(cyclopentadienyl)tris(dimethylamido)hafnium adsorbed on a full inhibitor layer of hexafluoroacetylacetone (enol) (bound by Hhfac → C5HO2F6* + ½ H2; 2.0 per nm²), less one molecule per cell, on bare W(110) (1.48 nm² cell) was studied in optB88-vdW//r2SCAN+rVV10 (remark: not checked against measurements), where its adsorption energy of the intact molecule, negative when bound equals -2.39 eV.